DFT results

- WB, (100) film, about 10 Å thick, with V for the outermost W: hybrid DFT (HSE06) calculated band gap Eg 0.00 eV
- Ba4CaAl5Sn (P-6m2, No. 187), neutral Ba self-interstitial, 33 atoms per supercell: DFT (PBEsol) density of states within about 0.4 eV of the Fermi energy 0.413 states/eV per atom
- YCo2In (Pmma), (001) surface, 21.2 Å film: DFT (PBEsol) density of states within about 0.2 eV of the Fermi energy 1.336 states/eV per atom, spin polarization near the Fermi level -50.55 %, largest local magnetic moment (spin contribution) 1.352 μ_B
- CdHgZnSe3(010) surface (Cm, No. 8), t_film = 8.4 Å: r²SCAN+SOC (remark: doubtful: it includes the strain energy of another functional's geometry) specific surface energy 0.29 J m-2
- Mg5ZnGa6(001) surface (Immm, No. 71), t_film = 6.3 Å: HISS calculated band gap Eg 0.00 eV
- LaRhSi2 (P21/m), (100) surface, 8.8 Å film: OFR2 density of states within about 0.2 eV of the Fermi energy 0.477 states/eV per atom
- CaLaZn(110) surface (I4mm, No. 107), t_film = 10.2 Å: SG4 vacuum work function 2.85 eV
- Ga2Al9InP6Sb6 (Pm, No. 6), far configuration: BEEF-vdW (remark: doubtful: it includes the strain energy of another functional's geometry) pair binding energy (negative = bound) 0.016 eV